DFT results

At the ωB97X-D3(BJ) level, gaseous CrS⁻ (sextet, anion of: chromium monosulfide) shows a Cr–S separation of 2.146 Å. According to ωB97X-D3(BJ), gaseous GaMe2(nBu)⁻ (doublet, anion of: butyldimethylgallium) (remark: the ion is at best metastable) has a zero point energy (ZPE) of 5.204 eV.